ordered Zr0.75Ti0.25S2 [Pmm2, no. 25] | r2SCAN | density: 3.287 g/cm³ | mean distance to the nearest neighbour: 2.438 Å | lattice constant a: 3.633 Å | lattice constant b: 10.01 Å | lattice constant c: 8.033 Å | mean distance from the S site to its first shell of neighbours: 2.751 Å
LuSBr [Pmmn] | rev-vdW-DF2 | density: 5.742 g/cm³ | mean distance to the nearest neighbour: 2.690 Å | lattice constant a: 3.931 Å | lattice constant b: 5.270 Å | lattice constant c: 8.010 Å | mean distance from the Lu site to its 6 nearest neighbours: 2.698 Å [observed: density = 5.67 g/cm³ (FeOCl type, X-ray density)]